First-principles data

With LDA, we obtain for L11 NiCu (remark: doubtful) a DOS within ~0.2 eV of E_F of 0.799 states/eV per atom.

With AM05, we obtain for MnCoNi₆ in No. 25 (+4.5% strain applied along the [001] axis) a net magnetization of 1.10 μB per atom.

Calculations on Mn5Si3-type Y₅Si₃ (-1.5% strain applied along the [0001] axis) with PBEsol yield a DOS within ~0.4 eV of E_F of 0.693 states/eV per atom, a strain energy E_s of 2.041 meV atom⁻¹ and a uniaxial stress (tension positive) of -1.815 GPa.

Calculations on In₂GaSb₂As in No. 44 with MACE-MPA-0 (machine-learned potential) yield an atomic volume of 31.8 Å³/atom.

With WC, we obtain for GdCo₅ in No. 191 a DOS within ~0.2 eV of E_F of 1.671 states/eV per atom, a spin polarization ratio near the Fermi energy of -77.44 % and a highest spin magnetic moment among all atomic sites of 6.772 μB.

Calculations on FePtPdNi in No. 47 with r2SCAN yield a DOS within ~0.2 eV of E_F of 0.629 states/eV per atom, a mean carrier speed at the Fermi energy of 3.706 10⁵ m/s, a spin polarization ratio near the Fermi energy of -58.93 % and a highest spin magnetic moment among all atomic sites of 3.453 μB.

Calculations on ZnSiPAs in R3m (-2% biaxial strain in the (0001) plane) with PBE yield a unit cell dimension a of 3.825 Å, a unit-cell parameter c of 19.31 Å, a mass per unit volume of 4.058 g cm⁻³, an average distance from each atom to its closest neighbor of 2.338 Å, a shortest As–neighbor distance in the first coordination shell of 2.303 Å and a longest As bond length in the first coordination shell of 2.360 Å.

Calculations on zinc blende HgSe in No. 216 with LDA yield a speed of sound (longitudinal, polycrystalline) of 3.050 km s⁻¹, a speed of sound (shear waves, polycrystal) of 1.321 km s⁻¹ and a Debye characteristic temperature from elastic data of 146.4 K. In experiments on HgSe (F-43m), the Debye temperature is 151 K.

With SCAN, we obtain for In₂AlSb₃ in No. 119 a theoretical bandgap energy of 0.34 eV.

With PBE0, we obtain for Al₃P₂As in No. 156 (+1.5% axial strain along [0001] at fixed cross-section) a theoretical bandgap energy of 2.73 eV.

With PBE, we obtain for TaTi₃Zn₂Si₂ in No. 42 a DOS within ~0.4 eV of E_F of 0.654 states/eV per atom.

Calculations on FePdB₂ in No. 119 with PET-OMat-S (machine-learned potential) yield an atomic volume of 9.3 Å³/atom.

With r2SCAN, we obtain for NaH₂As₃O₉ in No. 2 a ΔH_f of -1.38 eV atom⁻¹.

Calculations on KH₂PO₃S in No. 8 with GW (G0W0 from PBE) yield a theoretical bandgap energy of 7.35 eV.

With PBE, we obtain for Hf₃ZrO₈ in No. 121 (ε_biax = -1.2% in the (100) plane) (remark: doubtful) a hole effective mass (harmonic mean over directions) of 1.562 mₑ.

With CHGNet 0.3.0 (machine-learned potential), we obtain for ZrTi₂O₆ in No. 5 (ε_biax = -0.75% in the (100) plane) an atomic volume of 21.6 Å³/atom.

With r2SCAN, we obtain for H₂HgSnO₄ in No. 26 (ε_biax = +1% in the (001) plane) a longest Hg bond length in the first coordination shell of 2.639 Å and a strain along the (001) plane normal of -0.990 %.

Calculations on CaSrTi₂O₆ in No. 99 (ε_biax = +1.5% in the (001) plane) with MACE-MPA-0 (machine-learned potential) yield an atomic volume of 12.3 Å³/atom.

Calculations on CuBiO₂ in No. 99 with r2SCAN yield a ΔH_f of -0.76 eV atom⁻¹.

With PET-OMAD-S (machine-learned potential), we obtain for a sheet of MoReS4 (remark: without LO-TO splitting) an ω_max(Γ) of 404 cm-1.

Calculations on HfZrGe₂O₈ in No. 12 with HSEsol yield a theoretical bandgap energy of 3.53 eV.

With PET-OMat-S (machine-learned potential), we obtain for Hf2Nb3N5 in R-3m a G_H of 98.23 GPa, an isotropic Young's modulus in the Voigt–Reuss–Hill (VRH) scheme of 262.9 GPa, an elastic constant C11 of 405.8 GPa, an elastic constant C12 of 174.3 GPa, an elastic constant C13 of 240.4 GPa and an elastic constant C33 of 319.5 GPa.

With MACE-MPA-0 (machine-learned potential), we obtain for ZnHgSeTe in P3m1 (remark: without LO-TO splitting) an ω_max(Γ) of 177 cm-1.

Calculations on AlTiGeN in No. 187 ((0001)-plane biaxial strain: -3%, cell clamped out of plane) with rev-vdW-DF2 yield a strain energy E_s of 20.87 meV atom⁻¹ and an avg. in-plane stress (+ = tension) of -7.089 GPa.